Simulation summary

With r2SCAN+rVV10, we obtain for amorphous titanium lead oxide (Ti0.59Pb0.41O1.59) (remark: a learned potential made the glass) a ρ of 6.13 g/cm³.